## C24H26N2O2Si2 (P-1, No. 2)
r2SCAN+rVV10 shifted to the HSE06 gap results
efficiency of an ideal solar cell 0.5 μm thick by direct absorption: 0.9 %

## Ag1 Ca1 Cu1 F6 (P-31c, No. 163)
r2SCAN shifted to the HSE06 gap results
efficiency of an ideal solar cell 0.5 μm thick by direct absorption: 28.5 %

## CuNiFeF6 (P42nm)
r2SCAN+U shifted to the HSE06 gap results
efficiency of an ideal solar cell 0.5 μm thick by direct absorption: 18.7 %